FeMn (space group Pm-3m), neutral Fe vacancy, 32-atom cell
functional: DFT (PBEsol)
N(E) within ~0.4 eV of E_F: 1.399 states/eV per atom
spin polarization near the Fermi level: 51.35 %
total spin moment per cell: 46.05 Bohr magnetons
largest atomic spin magnetic moment: 1.612 Bohr magnetons

Ag₂Ta₂S₃Te₃ (space group Amm2, #38), silver-site cadmium (CdAg), substitution level 1/6
functional: DFT (r2SCAN)
N(E) within ~0.4 eV of E_F: 0.168 states/eV per atom

titanium tantalum oxide (TiTaO₄) (space group P4/mmm, #123)
functional: DFT (PBEsol)
remark: doubtful
N(E) within ~0.4 eV of E_F: 0.590 states/eV per atom
spin polarization near the Fermi level: 74.94 %

intermetallic TiW (space group Cmmm, #65)
functional: DFT (PBEsol)
N(E) within ~0.4 eV of E_F: 1.240 states/eV per atom

ruthenium cobalt silicide (Ru₂Co₃Si₅) (space group P4/mmm, #123)
functional: DFT (PBEsol)
N(E) within ~0.4 eV of E_F: 0.529 states/eV per atom

SnGeSe₄ (space group P2/m, #10), selenium-site antimony (SbSe) (next to 2 Ge and 1 Sn), substitution level 1/16
functional: DFT (LDA)
N(E) within ~0.4 eV of E_F: 0.299 states/eV per atom

niobium molybdenum sulfide (NbMoS₄) (space group Pmma, #51)
functional: GFN1-xTB (tight binding)
N(E) within ~0.4 eV of E_F: 0.578 states/eV per atom
ω_max(Γ) of the simulation cell: 369.1 1/cm

hafnium titanium silicide (HfTi₃Si₈) (space group C222, #21)
functional: DFT (PBE)
N(E) within ~0.4 eV of E_F: 0.349 states/eV per atom
alloy formation enthalpy from the Fddd parent compounds TiSi₂ and HfSi₂: 13.62 meV atom⁻¹

C16 Zr₂Ni, nickel-site platinum (PtNi), doped with 12.5% platinum
functional: DFT (PBE)
N(E) within ~0.4 eV of E_F: 1.188 states/eV per atom

BaMg2 (space group P63/mmc)
functional: DFT (r2SCAN)
N(E) within ~0.4 eV of E_F: 0.746 states/eV per atom

intermetallic Au₃In₂Ga₄ (space group P3̄m1, #164), gallium-site zinc (ZnGa) (10-fold site), doped with 25% zinc
functional: DFT (PBEsol)
N(E) within ~0.4 eV of E_F: 0.322 states/eV per atom

intermetallic Li₃Pb (space group Fm3̄m, #225)
functional: LDA (VWN)
N(E) within ~0.4 eV of E_F: 0.334 states/eV per atom

C15 CaAl2 (space group Fd-3m), neutral Al-on-Ca antisite, 24-atom cell
functional: WC
N(E) within ~0.4 eV of E_F: 0.508 states/eV per atom

hcp Mg, neutral hydrogen in an interstitial position (Hᵢ), calculated in a cell of 36 atoms
functional: DFT (r2SCAN)
N(E) within ~0.4 eV of E_F: 0.345 states/eV per atom

Ir2Pd (space group I4/mmm), neutral Ir-on-Pd antisite, 27-atom cell
functional: DFT (PBE)
N(E) within ~0.4 eV of E_F: 1.231 states/eV per atom

Pt3CuAl4 (space group R3), Au substituting for Cu, 1 in 4
functional: DFT (r2SCAN)
remark: doubtful
N(E) within ~0.4 eV of E_F: 0.210 states/eV per atom

intermetallic CaZnCu₄ (space group Cmmm, #65)
functional: DFT (PBEsol)
N(E) within ~0.4 eV of E_F: 0.412 states/eV per atom

BaYCu2O5 (space group P4/mmm), Co substituting for Cu, 1 in 8
functional: DFT (PBE)
N(E) within ~0.4 eV of E_F: 0.432 states/eV per atom
spin polarization near the Fermi level: -2.25 %
largest atomic spin magnetic moment: 1.121 Bohr magnetons

WTaS4 (space group P-6m2), As substituting for S (next to 3 Ta), 1 in 16
functional: rev-vdW-DF2
N(E) within ~0.4 eV of E_F: 0.368 states/eV per atom

Ni₆GeSi (space group P4/mmm, #123), neutral silicon vacancy (VSi), calculated in a cell of 32 atoms
functional: DFT (PBE)
remark: doubtful
N(E) within ~0.4 eV of E_F: 0.782 states/eV per atom
spin polarization near the Fermi level: -21.30 %

palladium indium phosphide (Pd₅InP) (space group P4/mmm, #123)
functional: DFT (r2SCAN)
N(E) within ~0.4 eV of E_F: 0.205 states/eV per atom

AlBNSb (space group P3m1), neutral B vacancy, 36-atom cell
functional: DFT (PBEsol)
N(E) within ~0.4 eV of E_F: 0.106 states/eV per atom

Hf₃Zr₃C₅N (space group P31m, #157)
functional: DFT (PBEsol)
N(E) within ~0.4 eV of E_F: 0.260 states/eV per atom
alloy formation enthalpy from the P6̄m2 parent compounds HfZrN₂ and HfZrC₂: 15.71 meV atom⁻¹

intermetallic RuCuAl₄ (space group P4/mmm, #123)
functional: LAK
N(E) within ~0.4 eV of E_F: 0.333 states/eV per atom

ruthenium bromide (RuBr₃) (space group P6₃/mcm, #193), neutral hydrogen in an interstitial position (Hᵢ), calculated in a cell of 24 atoms
functional: SCAN
remark: doubtful
N(E) within ~0.4 eV of E_F: 0.384 states/eV per atom

titanium molybdenum silicide (TiMoSi₂) (space group Pmn2₁, #31), titanium-site zirconium (ZrTi), doped with 12.5% zirconium
functional: DFT (r2SCAN)
N(E) within ~0.4 eV of E_F: 0.517 states/eV per atom

zirconium indium nitride (Zr₂InN₃) (space group Immm, #71)
functional: rSCAN
N(E) within ~0.4 eV of E_F: 0.317 states/eV per atom

lithium vanadium cobalt phosphide (Li₂VCoP₂) (space group P4̄m2, #115)
functional: revPBE
N(E) within ~0.4 eV of E_F: 0.632 states/eV per atom
spin polarization near the Fermi level: 6.46 %
largest atomic spin magnetic moment: 0.708 Bohr magnetons

intermetallic RbKBa₅Sr (space group Amm2, #38)
functional: DFT (PBEsol)
N(E) within ~0.4 eV of E_F: 1.509 states/eV per atom
alloy formation enthalpy from the P6̄m2 parent compounds RbKBa₆ and RbKSr₆: -0.605 meV atom⁻¹

Mg3Au (space group P63/mmc)
functional: DFT (PBE)
N(E) within ~0.4 eV of E_F: 0.310 states/eV per atom

ScNi2Si2 (space group I4/mmm), neutral Si-on-Ni antisite, 25-atom cell
functional: DFT (PBE)
N(E) within ~0.4 eV of E_F: 0.519 states/eV per atom

intermetallic W₂TaMo (space group Ama2, #40)
functional: MS2
N(E) within ~0.4 eV of E_F: 0.694 states/eV per atom